DFT results

## antifluorite Mg2Si (110) covered by orthorhombic V2B3 (010)
r2SCAN+rVV10 results
shortest distance across: 2.12 Å
interface dipole: 0.26 eV

## cubic CdTe (110) covered by rhombohedral As (0001)
r2SCAN+rVV10 results
shortest distance across: 3.34 Å
interface dipole: -0.04 eV